Simulation summary

| crystal | case | method | remark | result |
|---|---|---|---|---|
| c-In2O3 | Ru incorporated on the In sublattice (Ru_In), charge +2, spin 3/2, on the In site with 6 O at a mean 2.18 Å, about S6 symmetry, nucleus: Ru with 6 O at 1.96 to 1.97 Å, part of the defect and with the most spin | HSE06 | not checked against measurements | ¹⁰¹Ru quadrupole coupling constant C_Q 52.9 MHz; η_Q 0.00 |
| wurtzite ZnO | Ru incorporated on the Zn sublattice (Ru_Zn), charge +3, spin 1/2, about Cs symmetry, nucleus: Ru with 5 O at 1.77 to 2.08 Å, part of the defect and with the most spin | r²SCAN on HSE06 geometries | not checked against measurements | ¹⁰¹Ru quadrupole coupling constant C_Q -253 MHz |